Calculated properties

crystal  symmetry  theory  remark  formation energy [eV/atom]
monoclinic Sc6N5  C2/m  OFR2  -  -2.01
monoclinic Pd2SeS3  P2_1  PBEsol  -  -0.32
triclinic Zn7HgSe2Te4S2  P1  r2SCAN  doubtful: it includes the strain energy of another functional's geometry  -0.62
TiGe  Cmcm  vdW-DF2  doubtful: it includes the strain energy of another functional's geometry  -0.26
Au2SiTe4  I-42m  r2SCAN  -  -0.01
orthorhombic Zr2TiGeO8  Imm2  r2SCAN  -  -3.06
hexagonal WNi3  P6_3/mmc  LDA  doubtful: it includes the strain energy of another functional's geometry  -0.07
rhombohedral BaMg2Zn2Ge2  R-3m  PBEsol  -  -0.31
orthorhombic Ba2Cu2S3O  Fmmm  r2SCAN  -  -1.30
monoclinic Pb4Sn4S2Te3Se3  P2/m  revTPSS  doubtful: it includes the strain energy of another functional's geometry  -0.44
orthorhombic Pd2Se3  Pbcn  PET-OMAD-S (machine-learned potential)  -  -0.31
orthorhombic WVO4  Pmn2_1  PBEsol  doubtful  -2.22